{"compound": "rubidium potassium sodium sulfide (Rb3KNa4S4)", "space_group": "I4mm", "method": "DFT-HSE06", "remark": "doubtful: it includes the strain energy of another functional's geometry", "energy of mixing from KNaS and RbNaS in the P4/nmm structure [meV/atom]": 2.239}